{"compound": "double perovskite La₂MgO₆Ti", "system": "at 12 GPa", "method": "PBE", "calculated smallest direct gap [eV]": 3.302}
{"compound": "O₉Pb₃Sn₂Ti", "space_group": "Pm, no. 6", "system": "(001)-plane biaxial strain: -0.8%", "method": "MACE-MPA-0 (machine-learned potential)", "volume [Å³/atom]": 13.8}
{"compound": "BiVBr6", "system": "sheet, +2% uniaxial strain along a shortest lattice vector", "method": "PBEsol", "net magnetic moment [μB/atom]": 0.25}
{"compound": "NbVW2Ge4Si4", "space_group": "Pmmm", "system": "+4.5% shear strain between [010] and [100]", "method": "PBE", "density of states within about 0.4 eV of the Fermi level [states/eV per atom]": 0.309, "energy relative to the unstrained cell [meV/atom]": 5.891, "shear stress [GPa]": 3.346}
{"compound": "NaCl-type SSr", "method": "TPSS", "hole mass (harmonic mean over directions) [m_e]": 0.542}
{"compound": "awaruite (FeNi₃)", "system": "+1% strain applied along the [111] axis", "method": "MACE-MPA-0 (machine-learned potential)", "energy relative to the unstrained cell [meV/atom]": 1.118, "uniaxial stress, positive in tension [GPa]": 3.199}
{"compound": "GeP", "system": "two-dimensional crystal, both in-plane lattice constants changed by +0.5%", "method": "PBE0@PBE", "calculated band gap [eV]": 2.96}
{"compound": "CdO₂Sn", "space_group": "P4mm, no. 99", "system": "at 2 GPa", "method": "r²SCAN+D3(BJ)", "volume [Å³/atom]": 15.9}
{"compound": "Se₃Sn₄Te", "space_group": "P4mm, no. 99", "system": "using the Pb₄Se₃Te cell parameters", "method": "HSE06", "calculated smallest direct gap [eV]": 0.468}
{"compound": "NbSi₄Ta₃", "space_group": "Pmm2, no. 25", "method": "PET-OMAD-S (machine-learned potential)", "remark": "without LO-TO splitting", "highest zone-center phonon frequency [cm-1]": 408}
{"compound": "Cu₃GeO₄", "space_group": "Cm, no. 8", "system": "using the Sn₃GeO₄ cell parameters", "method": "rev-vdW-DF2", "density of states within about 0.2 eV of the Fermi level [states/eV per atom]": 0.767}
{"compound": "rock-salt NNb", "system": "using the ZrN cell parameters", "method": "AM05", "density of states within about 0.2 eV of the Fermi level [states/eV per atom]": 0.532}